Formula & Space group & Method & Result \\
\hline
MgHgTe2 & Imma & DFT-LDA & density of states within about 0.4 eV of the Fermi level 0.355 states/eV per atom \\
rutile WO2 & P42/mnm & PBE+U & density of states within about 0.2 eV of the Fermi level 0.266 states/eV per atom \\